* MgZnO2 (#156), neutral vacant Mg site (site 3 of 3), 36-atom supercell, referenced to the pure elements: optB88-vdW (remark: doubtful: it includes the strain energy of another functional's geometry) formation energy E_f 8.98 eV
* InGaAl2N4 (#17), neutral vacant Al site (site 2 of 2), 32-atom supercell, referenced to the pure elements: PET-OMat-S+D3(BJ) (machine-learned potential) formation energy E_f 9.42 eV
* In2GaAlO6 (P-6m2), neutral Ga-on-In antisite, 30-atom cell, from the pure elements: PBE+D3(BJ) (remark: doubtful: it includes the strain energy of another functional's geometry) formation energy E_f -0.35 eV
* Sn3GeO8 (P2/m), neutral O vacancy (site 1 of 4), 24-atom cell, from the pure elements: DFT-r2SCAN (remark: doubtful: it includes the strain energy of another functional's geometry) formation energy E_f 4.71 eV
* MgCu2SnTe4 (#82), neutral vacant Cu site (site 1 of 2), 32-atom supercell, referenced to the pure elements: MACE-MPA-0+D3(BJ) (machine-learned potential) formation energy E_f 0.32 eV
* chalcopyrite AGS, neutral vacant S site, 32-atom supercell, referenced to the pure elements: DFT-PBE (remark: doubtful: it includes the strain energy of another functional's geometry) formation energy E_f 1.76 eV
* InGaPSb (#156), neutral P antisite on the In site, 36-atom supercell, -2.4% in-plane biaxial strain, (0001)-oriented in the ordered crystal's frame, pure-element reservoirs: SevenNet-0 (machine-learned potential) formation energy E_f 0.90 eV
* BC2As (#25), neutral H interstitial defect, (100) biaxial strain ε = +1%, 32-atom cell, relative to the pure elements: DFT-PBEsol formation energy E_f -0.07 eV
* Bi3SbTe6 (Cm), neutral Te vacancy (site 4 of 6), 30-atom cell, from the pure elements: PBE+D3(BJ) formation energy E_f 1.61 eV
* Cd4ZnTe5 (Cm), neutral Te vacancy (site 2 of 5), 30-atom cell, from the pure elements: TPSS (remark: doubtful: it includes the strain energy of another functional's geometry) formation energy E_f 2.31 eV
* CdHgSSe (#160), neutral vacant Se site, 28-atom supercell, referenced to the pure elements: DFT (LDA) formation energy E_f 1.45 eV
* LiCu3Al4O8 (#5), neutral vacant O site (site 1 of 4), 32-atom supercell, referenced to the pure elements: PW91 (remark: doubtful: it includes the strain energy of another functional's geometry) formation energy E_f 3.86 eV